At the LDA level, rock-salt MgO with 8 Zn for Mg in 16 formula units (one quasi-random cell, stress-free, space group P1, pseudocubic axes a ≤ b ≤ c) (remark: not checked against measurements; includes local shifts around the defects) shows a mean polar displacement of Mg along a of 0.000 Å, a mean polar displacement of Mg along b of 0.000 Å, a mean polar displacement of Mg along c of 0.000 Å and an ionic polarization from formal charges of 0.1 μC/cm².